{"compound": "non-polar orthorhombic (Pbcn) Hf0.5Zr0.5O2 with Ti on 6.25% of the cation sites", "system": "clamped to the polar phase's (001) plane at 0% biaxial strain, in its own lowest orientation, one quasi-random Hf15Zr15Ti2O64 cell", "method": "r²SCAN+rVV10", "average Bader charge per Ti atom [e]": 2.38, "average Bader charge per Hf atom [e]": 2.74, "average Bader charge per Zr atom [e]": 2.71, "average Bader charge per O atom [e]": -1.35}
{"compound": "Ti-doped monoclinic HfO2 (P21/c) with 6.25% of cation sites substituted", "system": "epitaxially strained to the (001) plane of the polar phase at +3% biaxial strain, in its own lowest-energy orientation, single Hf30Ti2O64 SQS", "method": "r²SCAN+rVV10", "average Bader charge per Ti atom [e]": 2.35, "average Bader charge per Hf atom [e]": 2.72, "average Bader charge per O atom [e]": -1.35}
{"compound": "Ti-doped monoclinic ZrO2 (P21/c) with 12.5% of cation sites substituted", "system": "epitaxially strained to the (111) plane of the polar phase at 0% biaxial strain, in its own lowest-energy orientation, single Zr28Ti4O64 SQS", "method": "r²SCAN+rVV10", "remark": "the monoclinic phase is strongly distorted", "average Bader charge per Ti atom [e]": 2.36, "average Bader charge per Zr atom [e]": 2.69, "average Bader charge per O atom [e]": -1.32}
{"compound": "polar orthorhombic (Pca21) ZrO2 with Ti on 6.25% of the cation sites", "system": "(001) epitaxial film, +2% biaxial strain, alloy modeled by one Zr30Ti2O64 SQS", "method": "r²SCAN+rVV10", "average Bader charge per Ti atom [e]": 2.35, "average Bader charge per Zr atom [e]": 2.69, "average Bader charge per O atom [e]": -1.34}